DFT results

Q: What does Boltzmann transport at a constant relaxation time (r2SCAN's bands fitted to HSE06's, with spin-orbit coupling) give for BaSrZnP₂ (Cmc2₁) (temperature: 900, bands: hse06, doping: 19)?
A: The CRTA Seebeck coefficient α at 900 K for 10¹⁹ cm⁻³ electron doping is -356 uV/K, the transport effective mass at an electron density of 10¹⁹ cm⁻³ and 900 K is 0.42 mₑ, the N_v*K* (n-type, 10¹⁹ cm⁻³, 900 K) is 1.4, the doping-optimized n-type power factor at 900 K for a 10 fs scattering time is 20.6 μW/(cm K²), the peak thermoelectric power factor (PF) for electrons along the most favorable axis at 900 K with a constant relaxation time of 10 fs is 46.7 μW/(cm K²) and the ratio of the maximum n-type power factor along the best axis to the worst-axis power factor at the same carrier concentration and 900 K is 15.7.

Q: What does Boltzmann transport at a constant relaxation time (r2SCAN's bands fitted to HSE06's, with spin-orbit coupling) give for Na2ZnSiTe4 (I-42m) (temperature: 900, bands: hse06, doping: 19)?
A: The CRTA Seebeck coefficient α at 900 K for 10¹⁹ cm⁻³ electron doping is -278 uV/K, the transport effective mass at an electron density of 10¹⁹ cm⁻³ and 900 K is 0.31 mₑ, the N_v*K* (n-type, 10¹⁹ cm⁻³, 900 K) is 0.9, the doping-optimized n-type power factor at 900 K for a 10 fs scattering time is 10.4 μW/(cm K²), the peak thermoelectric power factor (PF) for electrons along the most favorable axis at 900 K with a constant relaxation time of 10 fs is 11.3 μW/(cm K²) and the ratio of the maximum n-type power factor along the best axis to the worst-axis power factor at the same carrier concentration and 900 K is 1.1.

Q: What does Boltzmann transport at a constant relaxation time (r2SCAN's bands fitted to HSE06's, with spin-orbit coupling) give for magnesium silicide (Fm-3m) (temperature: 900, bands: hse06, doping: 19)?
A: The CRTA Seebeck coefficient α at 900 K for 10¹⁹ cm⁻³ electron doping is -309 uV/K, the transport effective mass at an electron density of 10¹⁹ cm⁻³ and 900 K is 0.32 mₑ, the N_v*K* (n-type, 10¹⁹ cm⁻³, 900 K) is 4.4, the doping-optimized n-type power factor at 900 K for a 10 fs scattering time is 99.3 μW/(cm K²), the peak thermoelectric power factor (PF) for electrons along the most favorable axis at 900 K with a constant relaxation time of 10 fs is 99.3 μW/(cm K²) and the ratio of the maximum n-type power factor along the best axis to the worst-axis power factor at the same carrier concentration and 900 K is 1.0.

Q: What does Boltzmann transport at a constant relaxation time (r2SCAN's bands fitted to HSE06's, with spin-orbit coupling) give for BiSc₃S₆ (P2₁/m) (temperature: 900, bands: hse06, doping: 19)?
A: The CRTA Seebeck coefficient α at 900 K for 10¹⁹ cm⁻³ electron doping is -477 uV/K, the transport effective mass at an electron density of 10¹⁹ cm⁻³ and 900 K is 3.25 mₑ, the N_v*K* (n-type, 10¹⁹ cm⁻³, 900 K) is 0.3, the doping-optimized n-type power factor at 900 K for a 10 fs scattering time is 8.0 μW/(cm K²), the peak thermoelectric power factor (PF) for electrons along the most favorable axis at 900 K with a constant relaxation time of 10 fs is 19.6 μW/(cm K²) and the ratio of the maximum n-type power factor along the best axis to the worst-axis power factor at the same carrier concentration and 900 K is 10.9.

Q: What does Boltzmann transport at a constant relaxation time (r2SCAN's bands fitted to HSE06's, with spin-orbit coupling) give for ScSb₃Te₆ (R-3m) (temperature: 900, bands: hse06, doping: 19)?
A: The CRTA Seebeck coefficient α at 900 K for 10¹⁹ cm⁻³ electron doping is -454 uV/K, the transport effective mass at an electron density of 10¹⁹ cm⁻³ and 900 K is 0.71 mₑ, the N_v*K* (n-type, 10¹⁹ cm⁻³, 900 K) is 2.3, the doping-optimized n-type power factor at 900 K for a 10 fs scattering time is 36.9 μW/(cm K²), the peak thermoelectric power factor (PF) for electrons along the most favorable axis at 900 K with a constant relaxation time of 10 fs is 53.1 μW/(cm K²) and the ratio of the maximum n-type power factor along the best axis to the worst-axis power factor at the same carrier concentration and 900 K is 10.5.

Q: What does Boltzmann transport at a constant relaxation time (r2SCAN's bands fitted to HSE06's, with spin-orbit coupling) give for LaGaOSe₂ (Pca2₁) (temperature: 900, bands: hse06, doping: 19)?
A: The CRTA Seebeck coefficient α at 900 K for 10¹⁹ cm⁻³ electron doping is -444 uV/K, the transport effective mass at an electron density of 10¹⁹ cm⁻³ and 900 K is 1.63 mₑ, the N_v*K* (n-type, 10¹⁹ cm⁻³, 900 K) is 0.5, the doping-optimized n-type power factor at 900 K for a 10 fs scattering time is 13.5 μW/(cm K²), the peak thermoelectric power factor (PF) for electrons along the most favorable axis at 900 K with a constant relaxation time of 10 fs is 19.5 μW/(cm K²) and the ratio of the maximum n-type power factor along the best axis to the worst-axis power factor at the same carrier concentration and 900 K is 7.7.

Task: estimate the Boltzmann transport at a constant relaxation time (r2SCAN's bands fitted to HSE06's, with spin-orbit coupling) result for MgGaO(BO₃) (Pnma) (temperature: 900, bands: hse06, doping: 19).
Answer: CRTA Seebeck coefficient α at 900 K for 10¹⁹ cm⁻³ electron doping -331 uV/K, transport effective mass at an electron density of 10¹⁹ cm⁻³ and 900 K 0.45 mₑ, N_v*K* (n-type, 10¹⁹ cm⁻³, 900 K) 0.9, doping-optimized n-type power factor at 900 K for a 10 fs scattering time 13.8 μW/(cm K²), peak thermoelectric power factor (PF) for electrons along the most favorable axis at 900 K with a constant relaxation time of 10 fs 17.7 μW/(cm K²) and ratio of the maximum n-type power factor along the best axis to the worst-axis power factor at the same carrier concentration and 900 K 1.5

Task: estimate the Boltzmann transport at a constant relaxation time (r2SCAN's bands fitted to HSE06's, with spin-orbit coupling) result for Ba₃GaN₃ (P6₃/m) (temperature: 900, bands: hse06, doping: 19).
Answer: CRTA Seebeck coefficient α at 900 K for 10¹⁹ cm⁻³ electron doping -296 uV/K, transport effective mass at an electron density of 10¹⁹ cm⁻³ and 900 K 0.36 mₑ, N_v*K* (n-type, 10¹⁹ cm⁻³, 900 K) 0.9, doping-optimized n-type power factor at 900 K for a 10 fs scattering time 11.0 μW/(cm K²), peak thermoelectric power factor (PF) for electrons along the most favorable axis at 900 K with a constant relaxation time of 10 fs 13.3 μW/(cm K²) and ratio of the maximum n-type power factor along the best axis to the worst-axis power factor at the same carrier concentration and 900 K 2.0